cesium silver bromide Cs3Ag2Br (No. 123) by SCAN (remark: doubtful: it includes the strain energy of another functional's geometry) => formation energy -0.64 eV per atom
DyAg3Ga2 (P6/mmm) by MACE-MPA-0 (machine-learned potential) => formation energy -0.22 eV per atom
NaCdP (F-43m) by HSE06 => formation energy -0.35 eV per atom
YHfGa6 (P4/mmm) by r2SCAN => formation energy -0.47 eV per atom
Pb3SSeTe (No. 156) by PBEsol => formation energy -0.48 eV per atom
tungsten tantalum nitride W4TaN5 (No. 187) by r2SCAN => formation energy -0.38 eV per atom
BaZrAs2O8 (P-3) by rMS-RPBEl => formation energy -2.08 eV per atom
yttrium zirconium palladium antimonide YZrPd2Sb2 (No. 164) by r2SCAN => formation energy -0.93 eV per atom